DFT results

PBE0-D3(BJ) on r2SCAN+rVV10 geometries gives one Ne atom in amorphous TiO2 (at one cell's lowest site, centred 2.43 Å from the nearest atom of the undisturbed glass, closest contact Ne to O 2.56 Å) (remark: not checked against measurements; a learned potential made the glass) a solution energy (relative to the free gas, negative if bound) of 0.31 eV. r2SCAN+rVV10 predicts that a 4-atom Au cluster on hydroxylated α-Al2O3(0001), with 15.3 bridging OH per nm² (unreacted with the surface) (remark: this method missed its lab check; the flat form may be barely stable, or a saddle; the flat form isn't level) has an energy of the heaped or upright form less the flat-lying form of -1.10 eV. PBEsol ΔSCF on r2SCAN+rVV10 geometries predicts that a C atom (bonded to 2 O and C) of intact adsorbed CF3COOH on Mo(110) with half a monolayer of O adsorbed at three-fold hollows in a (2×1) pattern (coverage 0.89 per nm²) (remark: not checked against measurements; at best metastable, as a reacted form is lower) has a ΔBE(C 1s) vs. C bonded to 2 O and C in CF3COOH(g) after adding Φ of the adsorbate-free surface of -3.58 eV. LAK on r2SCAN geometries predicts that an O atom (bonded to 2 In and 1 Ga; 3.47 Å from the defect) at interstitial H (charge -1; as H on metal; nearest metals In at 1.7 Å, In at 3.1 Å, In at 3.2 Å, Ga at 3.4 Å and Ga at 3.5 Å) in amorphous In-Ga-Zn oxide (In:Ga:Zn = 2:2:1) (remark: such values missed their lab check; a learned potential made the glass; usually not the lowest form at this charge; includes a lasting rearrangement of the glass) has a ¹⁷O quadrupole coupling constant (C_Q) of 4.76 MHz. rev-vdW-DF2 on r2SCAN+rVV10 geometries predicts that one In atom on a free-standing 1H-WSe2 sheet with an O impurity on one Se site of the upper surface (remark: not checked against measurements) has an activation energy for passing through the sheet from above, starting from the landing site of 5.83 eV and an energy barrier for penetration through the sheet from below, measured from the landing site of 5.39 eV. r2SCAN+rVV10 gives SiBr4/CoSi2(111), clean surface, Si-Co-Si trilayer termination (coverage 0.91 per nm², reacted: split into SiBr2 (on Co and Si) and 2 × Br (on Co and Si), 2 Br-Si bonds opened) (remark: not checked against measurements; other products may be lower) a reactive adsorption energy from the gas (negative if exothermic) of -2.23 eV. HSE06 on r2SCAN geometries gives an O atom (bonded to 1 In and 2 Ga; 3.28 Å from the defect) at an O vacancy holding two H (charge +2; as one H on metal and a hydroxyl; the missing O was bonded to 3 In and 1 Ga; nearest metals In at 2.1 Å, Ga at 2.1 Å, In at 2.4 Å, In at 2.6 Å and In at 3.3 Å) in a-In-Ga-O (cation ratio In:Ga = 2:1) (remark: such values missed their lab check; a learned potential made the glass) a ¹⁷O quadrupole coupling constant (C_Q) of 6.42 MHz. r2SCAN ΔSCF predicts that a Ga atom (with a share of the trapped electrons; neighbours O at 1.85, 1.91 and 1.99 Å; nearest metal Zn at 2.33 Å; 3.67 Å from the defect) at interstitial H (charge -1; as a hydroxyl; nearest metals Ga at 2.5 Å, Zn at 2.5 Å, Ga at 2.6 Å, In at 3.0 Å and Zn at 3.4 Å) in In-Ga-Zn oxide (amorphous, 1:3:2 metal atomic ratio) (remark: not checked against measurements; a learned potential made the glass; metals trap two of the electrons, and in HSE06 such forms are almost never as stable as charge +1; without the cell's charged background, about 0.2 eV higher per unit of positive charge) has a Ga 2p chemical shift in binding energy, referenced to the average of all Ga sites in the defect-free film of -0.96 eV. DFT (PBEsol) predicts that the Cl_i defect in Rh2Si (Pnma, #62) (remark: not checked against measurements; a host atom left its site as it relaxed) has a defect formation energy relative to the lowest-energy Cl site at the Rh-rich limit where a native defect becomes spontaneous of 3.96 eV, a defect formation energy relative to the lowest-energy Cl site at the Si-rich limit where a native defect becomes spontaneous of 3.15 eV and a formation energy above that of the most favorable Cl site, for chemical potentials at the middle of their allowed range of 2.58 eV. optB88-vdW//rev-vdW-DF2 gives the reaction RhCl(PF3)* → RhCl* + PF3* on Rh(111) precovered with 4.0 I per nm² (1.01 nm² cell) (remark: this method puts whole depositions too far uphill) a ΔE_rxn (species adsorbed separately) of -0.14 eV. ωB97M-V//ωB97X-D3(BJ) predicts that gaseous TaCl5(PMe3) (name: pentachloro(trimethylphosphine)tantalum) (remark: not checked against measurements) has a vertical ionization potential of 9.69 eV, an adiabatic ionization energy of 8.86 eV, a vertical electron affinity EA_v of 2.05 eV, an EA_ad of 2.39 eV and a VDE (anion) of 2.69 eV. hybrid DFT (HSE06) predicts that tetragonal HfO2 in P42/nmc with Al at 12.5% and Ce at 6.25% of the cation sites and O vacancies at 3.12% of the O sites for charge neutrality (stress-free, one quasi-random Hf26Al4Ce2O62 cell) (remark: not checked against measurements; the tetragonal cell is distorted, and is tetragonal only on average) has an orientationally averaged ε_∞ of 4.27.